Computed values

With ωB97M-V/SMD//B3LYP-D4, we obtain for H3PO4-mediated Si–O bond scission in the SiO2 model cluster SiF3-OSi(OH)3 in water (microsolvated by 2 extra waters, 1 mol/L etchant, associative route) (remark: this method missed its lab check) an electronic energy of the third intermediate (an adduct) with respect to the isolated reactants of -26.9 kJ/mol and an electronic energy of the product complex relative to the isolated reactants of -46.1 kJ/mol.